| crystal | symmetry | theory | result |
|---|---|---|---|
| Rb2La2PaSe6 | C2/m | r²SCAN+rVV10 | volume 35.7 Å³ per atom |
| Zr2CoSi2 | C2/m | r2SCAN meta-GGA | elastic constant (C44) 119 GPa; elastic constant (C55) 105 GPa; elastic constant (C66) 120 GPa; elastic constant (C15) -7.8 GPa; elastic constant (C25) 5.1 GPa; elastic constant (C35) 7.5 GPa |
| V12AuGa3 | Pmmm | r2SCAN meta-GGA | elastic constant (C11) 276 GPa; elastic constant (C12) 76.7 GPa; elastic constant (C13) 69.7 GPa; elastic constant (C22) 276 GPa; elastic constant (C23) 76.0 GPa; elastic constant (C33) 259 GPa |
| TlBSe2S | Cc | r²SCAN+rVV10 | calculated band gap 1.18 eV |
| Ba21Al40 | P31m | r2SCAN meta-GGA | resistivity times mean free path along worst axis 154 ×10⁻¹⁶ Ω m² |
| FeSbO2Cl | P1 | HSE06 hybrid DFT | calculated band gap 3.22 eV |
| MnZrTe3 | P21/m | r²SCAN+rVV10 | electron mass (along b) 0.44 m_e; electron mass (along [101]) 0.66 m_e; electron mass (along [10−1]) 1.3 m_e |
| CuPO3 | Pbcm | r²SCAN+rVV10 | hole density of states mass 4.1 m_e; effective density of valence states at 300 K 2.1e+20 per cm³; distance to the next valence band 0.06 eV |
| TbMn2 | Cmcm | r2SCAN meta-GGA | plasma frequency 2.32 eV; rms Fermi velocity 2.21 ×10⁵ m/s; resistivity times mean free path 21.8 ×10⁻¹⁶ Ω m²; lowest plasma frequency 1.86 eV; highest plasma frequency 2.89 eV; resistivity times mean free path along best axis 14.8 ×10⁻¹⁶ Ω m² |
| MnAlTe4 | P2/m | r²SCAN+rVV10 | electrons per atom (filled shells, Mn 3d) 5.5; band centre from the Fermi level (filled shells, Mn 3d) -3.18 eV; electrons per atom (filled shells, Al 3p) 2.0; electrons per atom (filled shells, Te 5s) 1.8; band centre from the Fermi level (filled shells, Te 5s) -10.98 eV; electrons per atom (filled shells, Te 5p) 4.3 |
| Li2SnN2 | P-3m1 | r²SCAN shifted to the HSE06 gap | refractive index at long wavelengths 2.34; electronic permittivity 5.46; refractive index at 589 nm 2.43; birefringence at long wavelengths 0.106; birefringence at 589 nm 0.117; Abbe number 20 |
| Mo3Zn2N | P4132 | r2SCAN meta-GGA | mean Bader charge (Mo) 0.61 e; mean Bader charge (Zn) -0.15 e; mean Bader charge (N) -1.54 e |